First-principles data

HSE06 hybrid DFT run on Pb2ZnMoO6 in I4/m finished: calculated band gap = 2.5 eV
r2SCAN meta-GGA run on CoRh3Bi4P4 in P1, -3% biaxial strain in the (100) plane, other dimensions held finished: calculated band gap = 0.0 eV
r2SCAN+D3(BJ) run on Au5Al in P4/mmm finished: calculated band gap = 0.0 eV
HSE06+D3(BJ) run on ZrSeS4 in P2/m finished: calculated band gap = 1.4 eV
rev-vdW-DF2 run on AuIn in Pnma, under uniaxial strain of +1.2% in the [100] direction finished: calculated band gap = 0.0 eV; vs experimental value: unstrained AuIn (phase not stated): band gap = 0 eV (a metal, no gap)
HSE12s run on Hf2MoPb in P4/mmm finished: calculated band gap = 0.0 eV
DD-r2SCANH run on C2H6Hg in P21/c, 1 GPa finished: calculated band gap = 6.7 eV
optPBE-vdW run on Ge2Bi2S5 in P-3m1, +2.4% (0001) biaxial strain finished: calculated band gap = 0.5 eV
HSE12s run on MgAgInSe2S in P1, P1 order with 50% unlike pairs finished: calculated band gap = 1.6 eV
HSE06 hybrid DFT run on Co2CuAl3 in P4/mmm, +0.75% (100) biaxial strain finished: calculated band gap = 0.0 eV
HSE06 hybrid DFT run on Nb4W2Si3Ge in Cm finished: calculated band gap = 0.0 eV
B1WC run on Cs2MgSnTe4 in I-42m finished: calculated band gap = 1.9 eV